Simulation summary

With DFT (r2SCAN), we obtain for Cd1 Pt7 Sb2 (I4/mmm, tetragonal) a ΔHf of -0.3 eV per atom.

Calculations on La1 Rb1 Se4 (P4/nbm, tetragonal) with r2SCAN+rVV10 yield a ΔHf of -1.4 eV per atom.

Calculations on N2 Nb1 Sc1 (P6_3/mmc, hexagonal) with DFT (r2SCAN) yield a ΔHf of -1.9 eV per atom.

Calculations on Hf3 O1 Sn1 (Cmcm, orthorhombic) with DFT (r2SCAN) yield a ΔHf of -1.2 eV per atom.